Simulation summary

| Compound | Space group | System | Theory | Remark | E_surf [J/m²] |
|---|---|---|---|---|---|
| Y₂Sc₂CSn₂ (001) | I4/mmm, tetragonal | 15.5-Å-thick slab | r²SCAN | - | 0.6 |
| Ga₅P₄Sb (010) | Cm, monoclinic | 7.9-Å-thick slab | r²SCAN | - | 0.8 |
| PdLa₂As (001) | Cmcm, orthorhombic | 6.5-Å-thick slab | r²SCAN | - | 1.1 |
| LiSbS (100) | P2₁/m, monoclinic | 8.8-Å-thick slab | HSEsol | doubtful: it includes the strain energy of another functional's geometry | 0.3 |
| half-Heusler RuHfSb (110) | - | 8.8-Å-thick slab | GGA-PBEsol | - | 1.6 |
| Zn₂CdSeTe₂ (100) | I4̄m2, tetragonal | 6.4-Å-thick slab | HSE | - | 0.3 |
| AlMo (100) | P4/nmm, tetragonal | 6.4-Å-thick slab | HSEsol | doubtful: it includes the strain energy of another functional's geometry | 3.0 |
| Al₆GaAg₂ (100) | C2/m, monoclinic | 4.2-Å-thick slab | HSE | doubtful: it includes the strain energy of another functional's geometry | 1.0 |